Calculated properties

Formula; Symmetry; System; Functional; Remark; Result
silicon; Fd-3m, No. 227; in uniaxial strain normal to (110), lateral lattice held; RPBE; not checked against measurements; "theoretical strength σ_th without Poisson contraction (uniaxial strain, first Cauchy stress peak) 20.2 GPa; critical engineering strain ε_c at peak tensile stress 24 %"
GaAs; F-43m; in uniaxial strain normal to (110), lateral lattice held; HSE06 on r2SCAN geometries; not checked against measurements; σ_ideal (uniaxial strain, est. at r2SCAN ε_peak) 15.0 GPa